DFT results

chalcopyrite ZnSiSb2 | HSEsol | magnetic moment 0.00 μB/atom
La3 Sb1 Te2 (Immm, no. 71) | r²SCAN+rVV10 | magnetic moment 0.00 μB/atom
Ge1 Th2 (I4/mcm, no. 140) | r2SCAN | formation energy E_f of the most favorable swap defect between two different elements 3.41 eV
LiVSi2O6 (C2/c), neutral O vacancy | r²SCAN+U | change in net spin moment caused by a single vacancy 0.00 μ_B